DFT-PBEsol gives In4Al2P5Sb (Pm) (-1.5% uniaxial strain along [001]) a conduction-band effective mass of 0.09 mₑ.

DFT (LDA) predicts that tetragonal BaPbHf$_2$O$_6$ (P4/mmm) (at a pressure of 5 GPa) (remark: doubtful) has a conduction-band effective mass of 0.82 mₑ.

DFT-PBEsol gives GeO2 (P63/mmc) a conduction-band effective mass of 0.30 mₑ.

DFT-PBEsol gives Ag2Al2SeS3 (C2) (+3% biaxial strain in the (001) plane) a conduction-band effective mass of 0.18 mₑ.

RPBE gives Mg2TiGeO6 (R3) (+2.4% biaxial strain in the (0001) plane) a conduction-band effective mass of 1.20 mₑ.

DFT (LDA) gives orthorhombic Ba$_2$YTaF$_{12}$ (C222) (remark: doubtful) a conduction-band effective mass of 5.55 mₑ.

DFT-PBE gives orthorhombic ordered Si$_{0.25}$Sn$_{0.5}$Ge$_{0.25}$O$_2$ (Cmm2) a conduction-band effective mass of 0.21 mₑ.

LAK gives Si2C3 (I-4m2) (-2.4% uniaxial strain along [001]) a conduction-band effective mass of 0.35 mₑ.

mBJ gives cubic ordered CaZr$_{0.5}$Hf$_{0.5}$O$_3$ (Fm$\bar{3}$m) a conduction-band effective mass of 0.65 mₑ.

PBE+D3(BJ) predicts that orthorhombic ordered AlP$_{0.25}$As$_{0.5}$Sb$_{0.25}$ (Amm2) has a conduction-band effective mass of 0.21 mₑ.

DFT-PBE gives monoclinic In$_2$GeSiO$_7$ (C2/m) (ordered C2/m structure with 100% unlike-atom pairs) a conduction-band effective mass of 0.29 mₑ.

PBE+U gives monoclinic Li$_2$MnO$_3$ ([010] axis strained uniaxially by +1.6%) (remark: doubtful) a conduction-band effective mass of 2.79 mₑ.